2H-tungsten diselenide, point defect Zn$_{i}$ / HSE06 hybrid DFT / nearest-neighbour Zn–Se distance, charge state 0: 2.59 Å
Zn-for-Mo substitution in a freestanding 2H-phase MoSe$_2$ monolayer / HSE06 hybrid DFT (remark: such sites, shapes and spins missed their lab check) / nearest-neighbour Zn–Se distance in charge state +1: 2.45 Å / net atomic charge of Zn from Bader analysis, charge state +1: 0.82 e / nearest-neighbour Zn–Se distance in charge state 0: 2.62 Å / net atomic charge of Zn from Bader analysis, charge state 0: 0.86 e / net spin magnetic moment (q = -1): 3 Bohr magnetons / nearest-neighbour Zn–Se distance in charge state -1: 2.61 Å